tetragonal GaNiTi [No. 107]
functional: PBEsol+DMFT
largest lasting moment of a d shell in the paramagnet: 0.280 μB
largest instantaneous moment of a d shell: 1.648 μB
mass enhancement of the quasiparticles: 1.310

AlB2-type NbB2 [No. 191], shear strain of +2.4% between the [11-20] and [0001] directions
functional: PBEsol+DMFT
largest lasting moment of a d shell in the paramagnet: 0.000 μB
largest instantaneous moment of a d shell: 1.679 μB
mass enhancement of the quasiparticles: 1.062

NiAu2Zn [I-4m2]
functional: PBEsol+DMFT
largest lasting moment of a d shell in the paramagnet: 0.163 μB
largest instantaneous moment of a d shell: 0.964 μB
mass enhancement of the quasiparticles: 1.514

Ni2In-type CoMnGe, ε_biax = +2.4% in the (10-10) plane
functional: PBEsol+DMFT
largest lasting moment of a d shell in the paramagnet: 3.256 μB
largest instantaneous moment of a d shell: 3.469 μB